{"compound": "Pt7Al", "space_group": "Fm-3m", "system": "+3% uniaxial strain along [111], other dimensions held", "method": "r2SCAN+SOC", "energy relative to the unstrained cell [meV/atom]": 14.76, "uniaxial stress, positive in tension [GPa]": 9.874}
{"compound": "tetragonal zircon bismuth orthovanadate", "space_group": "I4_1/amd", "system": "-0.8% (100) biaxial strain", "method": "MACE-MPA-0 (machine-learned potential)", "energy relative to the unstrained cell [meV/atom]": 1.623, "mean in-plane stress, positive in tension [GPa]": -2.237}